DFT results

We ran HSE06+BSE on Ca3WO6 in C2/m (-3% uniaxial strain along [100]) and found that its E_b^exc of the direct-exciton ground state is 1.142 eV, its spectral position of the lowest-energy bright exciton is 3.949 eV and its index of refraction at 589 nm (excitons included) is 2.181. When vacancy-ordered double perovskite Cs2PbCl6 in Fm-3m is calculated with evGW+BSE, the E_b^exc of the direct-exciton ground state is 1.541 eV, the spectral position of the lowest-energy bright exciton is 3.402 eV and the index of refraction at 589 nm (excitons included) is 1.743. We ran HSE06+BSE on CsCdGaCl6 in P312 (on the lattice of CsPbGaCl6) and found that its E_b^exc of the direct-exciton ground state is 1.419 eV, its spectral position of the lowest-energy bright exciton is 3.531 eV and its index of refraction at 589 nm (excitons included) is 1.848. We ran HSE06+BSE on M'-type YTaO4 (under biaxial strain of -1.5% in the (010) plane) and found that its E_b^exc of the direct-exciton ground state is 1.093 eV, its spectral position of the lowest-energy bright exciton is 5.490 eV and its index of refraction at 589 nm (excitons included) is 2.187. When ordered Mg0.5Hg0.5I in P6_3/mmc is calculated with HSE06+BSE, the E_b^exc of the direct-exciton ground state is 0.746 eV, the spectral position of the lowest-energy bright exciton is 2.840 eV and the index of refraction at 589 nm (excitons included) is 2.355. When BiBr3 in C2/m (+1% biaxial strain in the (001) plane) is calculated with HSE06+BSE, the E_b^exc of the direct-exciton ground state is 0.561 eV and the index of refraction at 589 nm (excitons included) is 2.597. We ran HSE06+BSE on solid hydrogen peroxide (HO) (at p = 6 GPa) and found that its E_b^exc of the direct-exciton ground state is 3.400 eV, its spectral position of the lowest-energy bright exciton is 4.410 eV and its index of refraction at 589 nm (excitons included) is 1.655. When CaF2 in Pnnm is calculated with HSE06+BSE, the E_b^exc of the direct-exciton ground state is 1.766 eV and the index of refraction at 589 nm (excitons included) is 1.522. In the lab, CaF2 (Fm-3m) shows an exciton binding energy of 1 eV (single crystal, from exciton peak to conduction band bottom, spectra accuracy about 0.6 eV, X-ray emission/quantum yield spectra). In the lab, CaF2 (fluorite, Fm-3m) shows a refractive index of 1.434 (visible light). We ran HSE06+BSE on CsHF in C2/m (at p = 4.5 GPa) and found that its E_b^exc of the direct-exciton ground state is 1.051 eV and its index of refraction at 589 nm (excitons included) is 1.675. When vacancy-ordered double perovskite Rb2SnCl6 is calculated with HSE06+BSE, the E_b^exc of the direct-exciton ground state is 1.362 eV. When ordered Mg0.8Zn0.2O in R-3m is calculated with HSE06+BSE, the E_b^exc of the direct-exciton ground state is 0.654 eV and the index of refraction at 589 nm (excitons included) is 1.862. We ran HSE06+BSE on GeC2N4 in Pn-3m and found that its E_b^exc of the direct-exciton ground state is 2.167 eV, its spectral position of the lowest-energy bright exciton is 3.997 eV and its index of refraction at 589 nm (excitons included) is 1.682. We ran HSE06+BSE on SrZrAs2O8 in C2/m and found that its E_b^exc of the direct-exciton ground state is 0.900 eV, its spectral position of the lowest-energy bright exciton is 4.581 eV and its index of refraction at 589 nm (excitons included) is 1.885. When H3SBr in R3m (+1.5% [1-100] uniaxial strain) is calculated with HSE06+BSE, the E_b^exc of the direct-exciton ground state is 0.783 eV, the spectral position of the lowest-energy bright exciton is 4.922 eV and the index of refraction at 589 nm (excitons included) is 2.199. We ran HSE06+BSE on AlNbO4 in Cmmm (+3% [100] uniaxial strain) and found that its E_b^exc of the direct-exciton ground state is 0.546 eV. When Li5InO4 in C2/m is calculated with HSE06+BSE, the E_b^exc of the direct-exciton ground state is 1.012 eV, the spectral position of the lowest-energy bright exciton is 3.079 eV and the index of refraction at 589 nm (excitons included) is 1.992. We ran HSE06+BSE on thortveitite (Sc2Si2O7) in C2/m (+0.5% [001] uniaxial strain) and found that its E_b^exc of the direct-exciton ground state is 1.147 eV, its spectral position of the lowest-energy bright exciton is 5.825 eV and its index of refraction at 589 nm (excitons included) is 1.871. In the lab, unstrained Sc2Si2O7 (thortveitite, C2/m) shows a refractive index of 1.756 (single crystal, at 589 nm, least principal value). When ordered LiCl0.5Br0.5 in P-4m2 (at p = 2 GPa) is calculated with HSE06+BSE, the E_b^exc of the direct-exciton ground state is 0.768 eV, the spectral position of the lowest-energy bright exciton is 5.744 eV and the index of refraction at 589 nm (excitons included) is 1.842. We ran HSE06+BSE on Sr2Sc3InO8 in Cm (under biaxial strain of +2.25% in the (100) plane) and found that its E_b^exc of the direct-exciton ground state is 0.546 eV and its index of refraction at 589 nm (excitons included) is 2.127. We ran HSE06+BSE on rutile HfO2 in P42/mnm (+1% biaxial strain in the (001) plane) and found that its E_b^exc of the direct-exciton ground state is 0.420 eV and its index of refraction at 589 nm (excitons included) is 2.154. As measured, unstrained HfO2 (phase not stated) has a refractive index of 2.08 (at 600 nm, 298 K). When NaSc2BiO6 in R3 is calculated with HSE06+BSE, the E_b^exc of the direct-exciton ground state is 0.907 eV and the spectral position of the lowest-energy bright exciton is 2.874 eV. When BaCaMo2O8 in I-4 is calculated with G0W0+BSE, the E_b^exc of the direct-exciton ground state is 1.847 eV, the spectral position of the lowest-energy bright exciton is 4.914 eV and the index of refraction at 589 nm (excitons included) is 1.925. When MgCl2 in I-42d is calculated with HSE06+BSE, the E_b^exc of the direct-exciton ground state is 1.360 eV, the spectral position of the lowest-energy bright exciton is 5.508 eV and the index of refraction at 589 nm (excitons included) is 1.683. In experiments on MgCl2 (hexagonal), the refractive index is 1.59 (at 589 nm, lower of two listed values). We ran G0W0+BSE on Al2ZrO5 in Cmcm and found that its E_b^exc of the direct-exciton ground state is 1.121 eV, its spectral position of the lowest-energy bright exciton is 6.240 eV and its index of refraction at 589 nm (excitons included) is 1.896. When AlAsO4 in I-4 is calculated with HSE06+BSE, the E_b^exc of the direct-exciton ground state is 1.907 eV, the spectral position of the lowest-energy bright exciton is 5.496 eV and the index of refraction at 589 nm (excitons included) is 1.593. Experimentally, AlAsO4 (trigonal, P3121) has a refractive index of 1.596 (at 589.6 nm). We ran HSE06+BSE on H2InI5 in P1 and found that its E_b^exc of the direct-exciton ground state is 0.988 eV and its spectral position of the lowest-energy bright exciton is 2.527 eV. When KH2I in Pmmn is calculated with HSE06+BSE, the E_b^exc of the direct-exciton ground state is 1.248 eV, the spectral position of the lowest-energy bright exciton is 3.998 eV and the index of refraction at 589 nm (excitons included) is 1.750. When CTGS (Ca3Ga3Si2TaO14) is calculated with HSE06+BSE, the E_b^exc of the direct-exciton ground state is 1.117 eV, the spectral position of the lowest-energy bright exciton is 4.843 eV and the index of refraction at 589 nm (excitons included) is 1.895. We ran HSE06+BSE on α-MgSO4 and found that its E_b^exc of the direct-exciton ground state is 1.405 eV and its index of refraction at 589 nm (excitons included) is 1.666. Experiment gives MgSO4 (Cmcm) a refractive index of 1.56 (orthorhombic, at 589 nm, single value). We ran HSE06+BSE on powellite (CaMoO4) (-1% [001] uniaxial strain) and found that its E_b^exc of the direct-exciton ground state is 1.348 eV, its spectral position of the lowest-energy bright exciton is 3.837 eV and its index of refraction at 589 nm (excitons included) is 2.112. In the lab, unstrained CaMoO4 (powellite, tetragonal, I41/a) shows a refractive index of 1.974 (at 589 nm). We ran HSE06+BSE on YSbO4 in I4_1/amd and found that its E_b^exc of the direct-exciton ground state is 0.896 eV, its spectral position of the lowest-energy bright exciton is 3.823 eV and its index of refraction at 589 nm (excitons included) is 1.978. When AlHCl in I4/mmm (in the InHCl lattice) is calculated with HSE06+BSE, the E_b^exc of the direct-exciton ground state is 0.748 eV and the spectral position of the lowest-energy bright exciton is 2.634 eV.